Simulation summary

GGA-PBEsol gives Al/W(211) (single adatom) a distance to the nearest W atom (at the easiest hop's saddle) of 2.65 Å, a height above the clean surface's outermost atom (at the easiest hop's saddle) of 1.40 Å, a Bader charge (at the easiest hop's saddle) of 0.67 e and a magnitude of its Hirshfeld spin moment (at the easiest hop's saddle) of 0.00 μB.